DFT (LDA) predicts that ordered Sn0.4Si0.5Ge0.1 (space group Imm2) (remark: doubtful: it includes the strain energy of another functional's geometry) has a formation energy referenced to the Imm2 phases of Sn2Si3 and Sn2Ge3 of 3.715 meV per atom.

DFT-PBEsol gives Tl2SnMg2Te4 (space group C2/m) (remark: without LO-TO splitting) a highest Γ-point phonon frequency of 271 cm^-1.

DFT-PBEsol predicts that ZrScFePd (space group I4/mmm) has a net magnetic moment μ of 0.0 μB per atom.

rev-vdW-DF2+SOC predicts that La2Cr2O3S2 (space group I4/mmm) (remark: not the ground state) has an average DOS within approximately ±0.2 eV of the Fermi level of 0.415 states/eV per atom, a maximum site-projected spin moment of 3.336 Bohr magnetons and a maximum absolute local orbital moment of 0.033 Bohr magnetons.

DFT-HSE06 gives Ba2FeSbO6 (space group Fm-3m) (remark: not the ground state) an electron effective mass m* of 0.58 m_e.

TM gives NbGa (space group Cmcm) ((010) in-plane biaxial strain of -1.5%, no out-of-plane cell relaxation) (remark: doubtful: the cell isn't fully relaxed) an average DOS within approximately ±0.2 eV of the Fermi level of 0.259 states/eV per atom, an avg. Fermi velocity vF of 4.728 10⁵ m/s, a strain energy per atom of 11.41 meV per atom and an average in-plane normal stress (+ tensile, − compressive) of -7.336 GPa.

TASK gives Pb3Zn2Se2Te3 (space group Cm) an electron effective mass m* of 0.27 m_e.

SevenNet-l3i5 (machine-learned potential) predicts that Cd4Zn3S6Se (space group R3m) (under biaxial strain of +1% in the (0001) plane) (remark: without LO-TO splitting) has a highest Γ-point phonon frequency of 305 cm^-1.

r2SCAN50+SOC gives ZnHg3S3Se (space group R3m) a calculated energy band gap of 2.5 eV.

PET-OMat-S (machine-learned potential) predicts that ordered Ba0.5Sr0.5Ag2 (space group Immm) (constrained to the BaSrCu4 lattice) (remark: without LO-TO splitting) has a highest Γ-point phonon frequency of 247 cm^-1.

OFR2 gives TiNi2 (space group Fd-3m) an average DOS within approximately ±0.2 eV of the Fermi level of 1.259 states/eV per atom.

r2SCAN+D3(BJ)-ATM+SOC gives Nb2GaC MAX phase (space group P63/mmc) (+1.5% biaxial strain in the (0001) plane, other dimensions held) an average DOS within approximately ±0.2 eV of the Fermi level of 0.436 states/eV per atom, a strain energy per atom of 8.457 meV per atom and an average in-plane normal stress (+ tensile, − compressive) of 5.959 GPa.

HSE12+SOC predicts that Ti3Zn6Si2Ge (space group C2/m) has a volume of 14 Å3/atom.

DFT-PBEsol predicts that lithium aluminum disulfide (space group I-42d) (remark: without LO-TO splitting) has a highest Γ-point phonon frequency of 436 cm^-1.

TPSS gives NbTiMo4 (space group Cmm2) an average DOS within approximately ±0.2 eV of the Fermi level of 0.841 states/eV per atom.

DFT-r2SCAN gives cubic perovskite CaNbO3 (space group Pm-3m) a wavenumber of the lowest-lying optical phonon at the Brillouin zone centre (negative if imaginary) of -84.77 cm^-1.

DFT-PBEsol gives B2 CoFe (space group Pm-3m) a net magnetic moment μ of 2.2 μB per atom. Experiment gives CoFe (Pm-3m) a saturation moment per atom of 2.5 μB (0 K).

DFT-HSE06 gives In2B2P3Sb (space group R3m) (remark: doubtful) a calculated energy band gap of 0.4 eV.

LAK predicts that Ru2TiCN2 (space group I4/mmm) (constrained to the Hf2TiCN2 lattice) has a net magnetic moment μ of 0.5 μB per atom.

HSEsol predicts that K3O4Cl (space group I4/mmm) has a calculated energy band gap of 0.0 eV.

MACE-MPA-0 (machine-learned potential) predicts that Nb3Co4Cu (space group I4/mmm) has an E_f of -0.1 eV per atom.

SOGGA predicts that Mg2Zn4Se3S2Te (space group P1) has a directionally averaged hole effective mass (harmonic mean) of 0.380 m_e.

rVV10 gives Ti3S5Se (space group Cm) a calculated energy band gap of 0.0 eV.

DFT-r2SCAN predicts that CsRbCaClI3 (space group Imm2) has a length of lattice vector a of 5.355 Å, a b lattice parameter of 6.115 Å, a c-axis lattice parameter of 19.33 Å, a density of 3.539 g/cm3 and a mean nearest-neighbour distance of 3.177 Å.

DFT (LDA) predicts that ordered In0.75Ga0.25As (space group P-4m2) has a volume of 26 Å3/atom.

DFT-HSE06 gives AuAlSnS4 (space group I-4) a density of 4.689 g/cm3, a mean nearest-neighbour distance of 2.321 Å, a length of lattice vector a of 5.690 Å, a c-axis lattice parameter of 10.30 Å and an average nearest-neighbor distance at the 4-coordinate Au site of 2.520 Å.

DFT-r2SCAN predicts that Cs2RbKCl3F (space group Pm) has a density of 3.052 g/cm3, a mean nearest-neighbour distance of 3.005 Å, a length of lattice vector a of 7.915 Å, a b lattice parameter of 4.690 Å, a c-axis lattice parameter of 7.966 Å and an angle β between the conventional lattice vectors a and c of 108.4 deg.

DFT-r2SCAN predicts that HfSnO4 (space group P21/c) has an elastic-constant Debye temperature TD of 513.4 K.

HSE06+BSE predicts that K2NaLuF6 (space group I4/m) (remark: doubtful) has a lowest direct exciton binding energy of 3.666 eV, an optical gap (lowest bright exciton) of 5.979 eV and a RI at 589 nm (incl. excitons) of 1.469.

HSE06+D3(BJ) gives CdAlCl4 (space group P-1) an E_f of -1.5 eV per atom.

HSEsol gives Ti3V3Mo2WCo3 (space group Imm2) an average DOS within approximately ±0.4 eV of the Fermi level of 0.407 states/eV per atom and a formation energy referenced to the F-43m phases of TiVMoCo and TiVWCo of -0.704 meV per atom.

rVV10 gives R-12 (space group Fdd2) (at 1.5 GPa) (remark: without LO-TO splitting) a highest Γ-point phonon frequency of 1027 cm^-1.